DFT results

Q: What does r2SCAN give for intermetallic BaAg6Ga2 (P4/mmm)?
A: The plasma energy is 5.03 eV, the vF,rms is 7.26 ×10⁵ m/s, the λ × ρ0 is 15.4 ×10⁻¹⁶ Ω m², the minimum plasma energy ħω_p is 4.68 eV, the largest principal plasma frequency is 5.65 eV and the ρ0λ along the best axis is 12.8 ×10⁻¹⁶ Ω m².

Task: estimate the r2SCAN+rVV10 result for the cesium cobalt iron sulfide Cs2CoFeS4 (Fddd).
Answer: plasma energy 0.70 eV, vF,rms 1.30 ×10⁵ m/s, λ × ρ0 144 ×10⁻¹⁶ Ω m², minimum plasma energy ħω_p 0.40 eV, largest principal plasma frequency 1.06 eV and ρ0λ along the best axis 71.8 ×10⁻¹⁶ Ω m²

Task: estimate the r2SCAN result for intermetallic La4Ru2Rh (Fdd2).
Answer: plasma energy 1.82 eV, vF,rms 2.07 ×10⁵ m/s, λ × ρ0 33.5 ×10⁻¹⁶ Ω m², minimum plasma energy ħω_p 1.64 eV, largest principal plasma frequency 2.04 eV and ρ0λ along the best axis 26.6 ×10⁻¹⁶ Ω m²

Q: What does r2SCAN give for the gold antimonide Au5Sb (P-62m)?
A: The plasma energy is 5.98 eV, the vF,rms is 9.71 ×10⁵ m/s, the λ × ρ0 is 13.9 ×10⁻¹⁶ Ω m², the minimum plasma energy ħω_p is 5.52 eV, the largest principal plasma frequency is 6.81 eV and the ρ0λ along the best axis is 11.7 ×10⁻¹⁶ Ω m².

Task: estimate the r2SCAN result for intermetallic BaPd2In4 (Pnma).
Answer: plasma energy 3.75 eV, vF,rms 6.00 ×10⁵ m/s, λ × ρ0 22.1 ×10⁻¹⁶ Ω m², minimum plasma energy ħω_p 2.58 eV, largest principal plasma frequency 5.07 eV and ρ0λ along the best axis 12.6 ×10⁻¹⁶ Ω m²

Q: What does r2SCAN give for the niobium tin antimonide Nb6SnSb (Pm-3)?
A: The plasma energy is 3.10 eV, the vF,rms is 2.34 ×10⁵ m/s and the λ × ρ0 is 14.8 ×10⁻¹⁶ Ω m².

Task: estimate the r2SCAN result for intermetallic CaRh4In (F-43m).
Answer: plasma energy 4.40 eV, vF,rms 4.36 ×10⁵ m/s and λ × ρ0 11.5 ×10⁻¹⁶ Ω m²

Task: estimate the r2SCAN result for Ti4In3 (P6/mmm).
Answer: plasma energy 3.40 eV, vF,rms 4.38 ×10⁵ m/s, λ × ρ0 20.2 ×10⁻¹⁶ Ω m², minimum plasma energy ħω_p 2.70 eV, largest principal plasma frequency 4.48 eV and ρ0λ along the best axis 12.7 ×10⁻¹⁶ Ω m²

Task: estimate the r2SCAN result for PS3Sc8Se4 (R-3m).
Answer: plasma energy 3.54 eV, vF,rms 4.43 ×10⁵ m/s, λ × ρ0 19.1 ×10⁻¹⁶ Ω m², minimum plasma energy ħω_p 2.75 eV, largest principal plasma frequency 3.87 eV and ρ0λ along the best axis 16.2 ×10⁻¹⁶ Ω m²

Task: estimate the r2SCAN result for intermetallic Pt3Cu2Ga (Cmmm).
Answer: plasma energy 6.19 eV, vF,rms 8.00 ×10⁵ m/s, λ × ρ0 10.8 ×10⁻¹⁶ Ω m², minimum plasma energy ħω_p 5.39 eV, largest principal plasma frequency 6.97 eV and ρ0λ along the best axis 9.15 ×10⁻¹⁶ Ω m²

Q: What does r2SCAN give for the platinum germanide Pt2Ge (Pnma)?
A: The plasma energy is 4.52 eV, the vF,rms is 7.53 ×10⁵ m/s, the λ × ρ0 is 18.9 ×10⁻¹⁶ Ω m², the minimum plasma energy ħω_p is 4.24 eV, the largest principal plasma frequency is 5.00 eV and the ρ0λ along the best axis is 15.8 ×10⁻¹⁶ Ω m².

Q: What does r2SCAN+U+rVV10 give for the thallium silver manganese chloride Tl3AgMn2Cl9 (P-3m1)?
A: The plasma energy is 1.73 eV, the vF,rms is 4.69 ×10⁵ m/s, the λ × ρ0 is 80.7 ×10⁻¹⁶ Ω m², the minimum plasma energy ħω_p is 1.71 eV, the largest principal plasma frequency is 1.76 eV and the ρ0λ along the best axis is 75.0 ×10⁻¹⁶ Ω m².

Task: estimate the r2SCAN result for intermetallic Ti2AuZn2 (P4/mbm).
Answer: plasma energy 2.18 eV, vF,rms 2.16 ×10⁵ m/s, λ × ρ0 24.6 ×10⁻¹⁶ Ω m², minimum plasma energy ħω_p 1.51 eV, largest principal plasma frequency 3.11 eV and ρ0λ along the best axis 13.1 ×10⁻¹⁶ Ω m²

Q: What does r2SCAN give for intermetallic BaAgAu4In2 (R-3m)?
A: The plasma energy is 5.14 eV, the vF,rms is 7.28 ×10⁵ m/s, the λ × ρ0 is 15.4 ×10⁻¹⁶ Ω m², the minimum plasma energy ħω_p is 2.19 eV, the largest principal plasma frequency is 6.10 eV and the ρ0λ along the best axis is 11.3 ×10⁻¹⁶ Ω m².

Task: estimate the r2SCAN result for the calcium lanthanum palladium silicide CaLaPd5Si2 (P4/mmm).
Answer: plasma energy 3.96 eV, vF,rms 5.11 ×10⁵ m/s, λ × ρ0 17.4 ×10⁻¹⁶ Ω m², minimum plasma energy ħω_p 3.44 eV, largest principal plasma frequency 4.19 eV and ρ0λ along the best axis 15.4 ×10⁻¹⁶ Ω m²

Q: What does r2SCAN give for intermetallic Rh5BeGa4 (P4/mmm)?
A: The plasma energy is 4.66 eV, the vF,rms is 7.43 ×10⁵ m/s, the λ × ρ0 is 20.6 ×10⁻¹⁶ Ω m², the minimum plasma energy ħω_p is 4.26 eV, the largest principal plasma frequency is 4.85 eV and the ρ0λ along the best axis is 19.2 ×10⁻¹⁶ Ω m².